With RPA@PBEsol//r²SCAN+rVV10, we obtain for bis(cyclopentadienyl)ruthenium adsorbed on a bare W(110) slab (molecularly adsorbed at 0.88 per nm²) (remark: not checked against measurements; the RPA's k-mesh may be too coarse; partly dissociated, with a bond stretched by over 18%) an adsorbate binding energy E_b (more negative = stronger binding) of -3.39 eV.
Calculations on the reaction Hf(CH3)2Cp2* → Hf(cyclo[CCHCHCHCH])(CH3)2(Cp)* + H* on Si-terminated HfSi(210) (axes b < c < a) with harmonic transition-state theory on r²SCAN+rVV10//rev-vdW-DF2 (remark: the same calculation in rev-vdW-DF2 missed its lab check on barriers) yield a log10 of the forward rate constant in s⁻¹ at 200 °C of 3.3, a log10 of the forward rate constant in s⁻¹ at 300 °C of 5.0, a log10 of the forward rate constant in s⁻¹ at 400 °C of 6.1 and a log10 of the reactive sticking probability at 300 °C of -1.3.